HSE06+BSE run on Mg2LaNbO6 (No. 146) (remark: doubtful) finished: binding energy of the lowest zero-momentum exciton = 0.997 eV, photon energy of the first optically allowed exciton resonance = 4.278 eV, n_BSE(589 nm) = 2.157
PET-OMat-S (machine-learned potential) run on Mg2LaZn3 (No. 191) finished: average volume per atom = 20.7 Å^3/atom
PBEsol run on AuZn2Ga (No. 123) finished: wavenumber of the lowest-lying optical phonon at the Brillouin zone centre (negative if imaginary) = 66.17 cm-1
PBEsol run on Ta3C2 (No. 166) finished: ΔHf = -0.69 eV/atom
rVV10 run on SrSnN (No. 129) finished: electronic density of states near the Fermi level (within about 0.2 eV) = 0.216 states/eV per atom
PBEsol run on BaCdOTe (No. 186) finished: direction-averaged n(0) = 2.501
r2SCAN run on CsRbK2Cd4As4 (C2/m), +2.4% uniaxial strain along [001] finished: maximum first-shell bond length around rubidium = 3.923 Å, ⟨ε⊥⟩ = -0.617 %
HSE06 run on LiInTe2 (R-3m), on the lattice of LiLuTe2 finished: calculated energy band gap = 0.30 eV [lab value: unstrained LiInTe2 (chalcopyrite, I-42d): band gap 1.46 eV]
PBEsol+SOC run on AgCo2Al3 (No. 123) finished: electronic density of states near the Fermi level (within about 0.4 eV) = 0.475 states/eV per atom
optB86b-vdW run on Cs2TeBr4I2 (No. 12) (remark: doubtful) finished: conduction-band effective mass = 0.38 m₀
PET-OMAD-S (machine-learned potential) run on RbInS2 (No. 119) finished: wavenumber of the lowest-lying optical phonon at the Brillouin zone centre (negative if imaginary) = 63.21 cm-1, κl,avg (300 K) = 2.207 W m⁻¹ K⁻¹, phonon thermal conductivity perpendicular to the c-axis at 300 K = 2.728 W m⁻¹ K⁻¹, c-axis κ_lat at 300 K = 1.166 W m⁻¹ K⁻¹, mean phonon thermal conductivity κph at 300 K, excluding phonon-isotope scattering = 2.222 W m⁻¹ K⁻¹
GAM run on Ga5Al3P5As3 (No. 156) finished: calculated energy band gap = 1.21 eV
PET-OMat-S (machine-learned potential) run on TiAg (No. 51), biaxial ε∥ = +2.4%, (010) plane finished: E(ε) − E(0) = 4.850 meV/atom, average in-plane stress (tensile positive) = 2.208 GPa
HSE03 run on V9Ti2Re (No. 65), biaxial ε∥ = +1%, (010) plane finished: calculated energy band gap = 0.00 eV
PBEsol run on pyrochlore scandium disilicate, at p = 4 GPa finished: wavenumber of the lowest-lying optical phonon at the Brillouin zone centre (negative if imaginary) = 39.16 cm-1
r2SCAN run on BeCd2STe2 (No. 186) finished: conduction-band effective mass = 0.16 m₀